| Crystal | Symmetry | Functional | Remark | Formation energy [eV per atom] | experiment |
|---|---|---|---|---|---|
| TiSiC₂ | R3m, rhombohedral | RPA@r2SCAN | - | 0.40 | - |
| Ni₂PtCo₂Mn₃ | Fmm2, orthorhombic | DFT (r2SCAN) | doubtful: it relaxed to a cell whose proportions differ from the given one's by over 8% | -0.13 | - |
| Ir₂PtCoSi₄ | Pm, monoclinic | DFT-LDA | doubtful: it includes the strain energy of another functional's geometry | -0.70 | - |
| Cr₃HfN₂ | P4mm, tetragonal | rSCAN | doubtful: it includes the strain energy of another functional's geometry | -0.90 | - |
| InCaNaF₆ | P3, trigonal | r2SCAN+rVV10 | doubtful: it includes the strain energy of another functional's geometry | -3.40 | - |
| portlandite CaH₂O₂ | - | MS1 | doubtful: it includes the strain energy of another functional's geometry | -1.92 | formation enthalpy -235.5 kcal/mol (CdI2 type, 298 K) |
| In₂LiF₆ | P321, trigonal | SevenNet-l3i5 (machine-learned potential) | - | -2.51 | - |
| BiTi₂Nb₂Sb | I4mm, tetragonal | TPSS | doubtful: it includes the strain energy of another functional's geometry | -0.11 | - |
| GaBr₂I | P6₃/mmc, hexagonal | PET-OMat-S (machine-learned potential) | - | -0.47 | - |
| Hf₃V₃GeSi₂ | P6̄2m, hexagonal | PET-OMat-S (machine-learned potential) | - | -0.24 | - |
| Cd3SnSe2Te2 | R3m | PET-MAD-S 1.6 (machine-learned potential) | - | -0.47 | - |
| CuHf₂As₄ | P4̄m2, tetragonal | hybrid DFT (HSE06) | doubtful: it includes the strain energy of another functional's geometry | -0.73 | - |